Calculated properties

When SrRhZnAl2 (#107) is calculated with DFT-HSE06, the calculated electronic band gap is 0.0 eV.